compound, symmetry, functional, remark, result, observed
IrO2, Pa-3, DFT-r2SCAN, -, bulk modulus B_0 321 GPa, -
KVO5Se, P21, "derived from HSE06, and from the study of self-trapping (r2SCAN, with the carrier's self-interaction removed), with any spin-orbit correction", -, "calculated energy gap, corrected for any spin-orbit coupling, minus the depth of the self-trapped hole (STH) state measured from the VBM 2.39 eV", -
(0001) ZnCaBa4Se2O12 surface, R-3m, DFT-r2SCAN, -, surface energy 0.86 J/m², -
TaY2Ca2Rb5O10, C2/m, DFT-r2SCAN, -, ΔH_f -2.77 eV atom⁻¹, -
Ta2Ba3O7, I4/mmm, DFT-r2SCAN, -, volumetric mass density 8.15 g/cm^3; cohesive energy of the solid 6.58 eV atom⁻¹; density of states at the Fermi level 0.23 per eV per atom, -
(0001) WRh2O6 surface, P-31m, DFT-PBEsol, -, surface energy 1.48 J/m², -
Ca2Zr3Ge4, P41212, DFT-r2SCAN, the magnetic order is undecided, net magnetic moment μ 0.03 μB/atom, -
HfBaTe2, P63/mmc, DFT-HSE06, -, calculated E_gap 0.00 eV, -
Li16Ca8Si7O32, I-42m, DFT-HSE06, -, ΔH_f -2.58 eV atom⁻¹, -
CuGaSi2O6, C2/c, "the study of doping limits (r2SCAN, against HSE06's band edges)", -, E_C − E_F at the n-type doping limit 3.16 eV, -
(2 1 1) CuPt6Te surface, Fm-3m, r2SCAN+rVV10, -, electron work function 4.91 eV, -
SnTiMg2O6, R3, DFT-r2SCAN, -, shear modulus 86 GPa; Young's modulus (Y) 220 GPa, -
SnS2, Pnma, r2SCAN+rVV10, -, ΔH_f -0.50 eV atom⁻¹, SnS2 (P-3m1): formation enthalpy = -153.6 kJ/mol (298 K)
Ga3AlO6, R-3, DFT-r2SCAN, -, bulk modulus B_0 240 GPa, -
BaSr5V2O16As2, P-1, DFT-r2SCAN, -, ion-clamped dielectric constant 3.38; lowest optical phonon frequency at Γ 25 cm⁻¹; maximum zone-center phonon frequency with LO-TO splitting 942 cm⁻¹, -
Au3Fe2B, P21/m, DFT-r2SCAN, -, shear modulus 33 GPa; Young's modulus (Y) 93 GPa, -